First-principles data

With PBEsol, we obtain for Be2Cd4Se3Te3 (space group P3m1) a volume per atom of 27.1 Å3/atom. With PBEsol, we obtain for Ba3Zr2TiO9 (space group P4/mmm) (uniaxially strained by +1% along [110]) a volume per atom of 14.1 Å3/atom.